DFT results

MACE-MPA-0 (machine-learned potential) gives AgNi$_{2}$W [#123] an elastic stiffness coefficient c$_{44}$ of 81.84 GPa, a Voigt-Reuss-Hill Poisson ratio ν$_{VRH}$ of 0.320, a v$_{L}$ (polycrystal) of 4.441 km/s, an aggregate shear-wave velocity V$_{S}$ of 2.283 km/s and a θ$_{D}$^el of 315.7 K.
DFT (r2SCAN) gives RuSrBa$_{2}$O$_{6}$ [#148] (remark: not the ground state; without LO-TO splitting) a highest phonon wavenumber at q = 0 (without LO–TO splitting) of 738 cm-1.
DFT-PBEsol gives ScLuS$_{2}$O$_{6}$ClF [#6] an aggregate shear-wave velocity V$_{S}$ of 2.514 km/s and a θ$_{D}$^el of 330.5 K.
DFT-PBEsol gives KNa$_{2}$PO$_{4}$ [#121] a shear modulus (VRH average) of 23.54 GPa, a Young's modulus E in the Hill approximation of 60.80 GPa, an elastic stiffness coefficient c$_{11}$ of 110.5 GPa, an elastic stiffness coefficient c$_{12}$ of 21.64 GPa and an elastic stiffness coefficient c$_{13}$ of 37.92 GPa.
hybrid DFT (HSE06) predicts that PdCs$_{2}$H$_{6}$ [#225] has a calculated smallest valence-to-conduction band gap at the same k-point of 4.390 eV.
DFT (r2SCAN) gives Ta3Nb3Pt2 [Pmm2] (remark: doubtful) an electron-phonon coupling constant λ of 1.557 and an electron mean free path at 300 K of 0.835 nm.
PET-MAD-S 1.6 (machine-learned potential) predicts that Ti$_{2}$Ta$_{2}$CN [#164] has an E$_{f}$ of -1.1 eV per atom.
DFT-PBEsol gives TaVMo2 [Cmmm] a density of states within about 0.2 eV of the Fermi energy of 0.753 states/eV per atom, an average Fermi velocity of 5.400 10⁵ m/s, a shear modulus (VRH average) of 90.09 GPa, a Young's modulus E in the Hill approximation of 240.4 GPa, a direction-averaged ω$_{p}$ of 7.148 eV and an orientationally averaged ρλ figure of merit of 6.837 10⁻¹⁶ Ω m².
r2SCAN+D3(BJ) predicts that Zn$_{2}$Pd$_{3}$Ti [#123] has a mean atomic volume of 14 Å³ per atom.
DFT-PBEsol gives ZnAt$_{2}$ [#122] a calculated electronic band gap of 1.7 eV.
HSE12s+SOC predicts that NbYN$_{2}$ [#166] has a calculated electronic band gap of 0.0 eV.
DFT (r2SCAN) gives ordered Ta$_{0.25}$Nb$_{0.75}$Mo [#47] a density of states within about 0.2 eV of the Fermi energy of 0.590 states/eV per atom.
DFT-PBEsol predicts that ZnNiSi [#131] has a density of states within about 0.2 eV of the Fermi energy of 0.485 states/eV per atom, a shear modulus (VRH average) of 54.04 GPa, a Young's modulus E in the Hill approximation of 143.7 GPa, an elastic stiffness coefficient c$_{11}$ of 251.7 GPa, an elastic stiffness coefficient c$_{12}$ of 38.53 GPa and an elastic stiffness coefficient c$_{13}$ of 111.9 GPa.
hybrid DFT (HSE06) predicts that Sn$_{3}$Co$_{2}$Mn [#65] (remark: doubtful: it relaxed to a cell whose proportions differ from the given one's by over 8%) has a softest optical mode frequency at q = 0 (negative if unstable) of 69.14 cm-1.
MACE-MPA-0+D3(BJ) (machine-learned potential) predicts that SnGe$_{2}$As$_{3}$ [#8] has an E$_{f}$ of 0.0 eV per atom.
DFT (r2SCAN) predicts that Lu$_{2}$CaSbN [#123] has a density of states within about 0.2 eV of the Fermi energy of 0.715 states/eV per atom, a direction-averaged ω$_{p}$ of 4.987 eV, an in-plane Drude plasma frequency of 4.749 eV, an ω$_{p}$ ∥ c of 5.432 eV, an orientationally averaged ρλ figure of merit of 10.95 10⁻¹⁶ Ω m² and a bulk resistivity × MFP, basal plane of 11.99 10⁻¹⁶ Ω m².